{"formula": "the aqueous cleavage of the Ge-Si bond of GeH2(SiH3)-SiH3 (a cluster model of SiGe) by F⁻", "case": "2 further explicit waters, etchant at 1 mol/L, direct path with no adduct", "xc": "ωB97M-V/C-PCM//B3LYP-D4", "remark": "this method missed its lab check; the change with temperature is unreliable; ωB97M-V's barriers for Ge and SiGe are far above those from measured etch rates", "decadic logarithm of the Eyring–Polanyi rate per bond in s⁻¹ at 80 °C with etchant at 1 mol dm⁻³": -10.7}